Calculated properties

[MACE-MPA-0 (machine-learned potential)] ordered InGa0.5Al0.5S3 (P-6m2, No. 187) (remark: without LO-TO splitting): top zone-centre optical mode = 404 1/cm
[PBEsol] Cu2NF (P-4m2, No. 115): density of states within about 0.2 eV of the Fermi energy = 0.336 states/eV per atom, ⟨v_F⟩ = 3.441 10⁵ m/s